DFT results

Zr3Ru in Immm, 99Ru Mössbauer parameters; DFT-r2SCAN; Ru Mössbauer shift δ (w.r.t. Ru metal): 0.02 mm/s; Ru quadrupole interaction eQV_zz: -0.37 mm/s; EFG V_zz (Ru): -4.75 ×10²¹ V/m²; quadrupole asymmetry parameter for ruthenium: 0.43
TiTaFeRu in F-43m, 99Ru Mössbauer parameters; DFT-r2SCAN; Ru Mössbauer shift δ (w.r.t. Ru metal): 0.26 mm/s; Ru quadrupole interaction eQV_zz: -0.09 mm/s; EFG V_zz (Ru): -1.11 ×10²¹ V/m²; quadrupole asymmetry parameter for ruthenium: 0.00
Heusler Ru2HfSn in Fm-3m, 99Ru Mössbauer spectrum; DFT-r2SCAN; Ru Mössbauer shift δ (w.r.t. Ru metal): -0.56 mm/s; Ru quadrupole interaction eQV_zz: 0.00 mm/s
NdRuSi3 in I4mm, 99Ru Mössbauer parameters; DFT-r2SCAN; Ru Mössbauer shift δ (w.r.t. Ru metal): -0.14 mm/s; Ru quadrupole interaction eQV_zz: -0.18 mm/s; EFG V_zz (Ru): -2.36 ×10²¹ V/m²; quadrupole asymmetry parameter for ruthenium: 0.00
MgRu4Si3 in P4/mmm, 99Ru Mössbauer parameters; DFT-r2SCAN; Ru Mössbauer shift δ (w.r.t. Ru metal): -0.45 mm/s; Ru quadrupole interaction eQV_zz: -0.11 mm/s; EFG V_zz (Ru): -1.43 ×10²¹ V/m²; quadrupole asymmetry parameter for ruthenium: 0.10
VMnCoRu in F-43m, 99Ru Mössbauer spectrum; DFT-r2SCAN; Ru Mössbauer shift δ (w.r.t. Ru metal): 0.09 mm/s; Ru quadrupole interaction eQV_zz: 0.00 mm/s
La2Mg4RuPt in Amm2, 99Ru Mössbauer parameters; DFT-r2SCAN; Ru Mössbauer shift δ (w.r.t. Ru metal): -0.27 mm/s; Ru quadrupole interaction eQV_zz: 0.96 mm/s; EFG V_zz (Ru): 12.4 ×10²¹ V/m²; quadrupole asymmetry parameter for ruthenium: 0.52
La6RuZn2 in Amm2, 99Ru Mössbauer parameters; DFT-r2SCAN; Ru Mössbauer shift δ (w.r.t. Ru metal): 0.13 mm/s; Ru quadrupole interaction eQV_zz: -0.74 mm/s; EFG V_zz (Ru): -9.54 ×10²¹ V/m²; quadrupole asymmetry parameter for ruthenium: 0.66
LaRu2Sn2 in I4/mmm, 99Ru Mössbauer parameters; DFT-r2SCAN; Ru Mössbauer shift δ (w.r.t. Ru metal): -0.59 mm/s; Ru quadrupole interaction eQV_zz: 0.12 mm/s; EFG V_zz (Ru): 1.60 ×10²¹ V/m²; quadrupole asymmetry parameter for ruthenium: 0.00
Tl2Zn3RuF12 in R-3m, 99Ru Mössbauer spectrum; DFT-r2SCAN; Ru Mössbauer shift δ (w.r.t. Ru metal): -0.34 mm/s; Ru quadrupole interaction eQV_zz: -1.90 mm/s; EFG V_zz (Ru): -24.5 ×10²¹ V/m²; quadrupole asymmetry parameter for ruthenium: 0.00
MnRuIrAl in F-43m, 99Ru Mössbauer parameters; DFT-r2SCAN; Ru Mössbauer shift δ (w.r.t. Ru metal): -0.37 mm/s; Ru quadrupole interaction eQV_zz: 0.00 mm/s; EFG V_zz (Ru): 0.009 ×10²¹ V/m²; quadrupole asymmetry parameter for ruthenium: 0.00
NiRuIr6 in P4/mmm, 99Ru Mössbauer parameters; DFT-r2SCAN; Ru Mössbauer shift δ (w.r.t. Ru metal): -0.16 mm/s; Ru quadrupole interaction eQV_zz: -0.05 mm/s; quadrupole asymmetry parameter for ruthenium: 0.06